Computed values

Calculations on ordered InP0.5As0.5 (space group P-4m2) with GFN1-xTB (tight binding) yield a lowest ω_opt(Γ) (< 0 if imaginary) of 33.23 cm⁻¹. Calculations on TaN (tantalum(III) nitride) (space group P63mc) with r²SCAN yield a calculated density of 12.45 g/cm³, a mean nearest-neighbour (NN) spacing of 1.966 Å, a lattice parameter along the a axis of 3.138 Å, a cell parameter along the c axis of 6.097 Å and a mean distance between the tantalum site and the 4 closest atoms of 2.074 Å. Experimentally, TaN (phase not stated) has a density of 14.1 g/cm³ (X-ray density). Calculations on AuTe2I (space group Pmma) (-3% biaxial strain in the (010) plane) with r²SCAN yield a longest Au–neighbour distance in the first coordination sphere of 2.715 Å and an ε_⊥ (normal to the (010) plane) of 1.714 %. Calculations on Ga2SeS (space group P3m1) with rev-vdW-DF2 (remark: doubtful: it includes the strain energy of another functional's geometry) yield a total-energy difference E − E(ordered P-6m2) of 0.042 meV atom⁻¹. Calculations on Rb2TlCrF6 (space group Fm-3m) with PBE+U yield a largest atomic spin magnetic moment of 2.920 μ_B. With DFT-LDA, we obtain for Hg3Zn3S5Te (space group P3m1) (remark: doubtful: it includes the strain energy of another functional's geometry) an E_form of -0.48 eV/atom. Calculations on ordered Si0.625Ge0.375 (space group P-43m) (-2.25% uniaxial strain along [110]) with GGA-PBE yield an energy relative to the unstrained structure of 5.149 meV atom⁻¹ and an axial stress under uniaxial loading (tensile positive) of -3.392 GPa. With SevenNet-l3i5 (machine-learned potential), we obtain for CoGe (space group P63/mmc) an energy relative to the C2/m phase of 110.1 meV atom⁻¹. Calculations on PbCdS2 (space group P3m1) (at 2 GPa) with PBE0@PBE yield a calculated direct gap E_g,dir of 3.176 eV. Calculations on NbMoAl6 (space group P-6m2) (at 2.5 GPa) with GGA-PBEsol yield a calculated E_gap of 0.00 eV. Calculations on Sr2AlNbO6 (space group P4/mmm) with GGA-PBE (remark: doubtful: it includes the strain energy of another functional's geometry) yield an E_form of -2.89 eV/atom. With GGA-PBE, we obtain for Cd2AsCl (space group P3m1) (+1.2% biaxial strain in the (0001) plane) (remark: without LO-TO splitting) a highest-frequency Γ mode without LO–TO splitting of 195 cm⁻¹.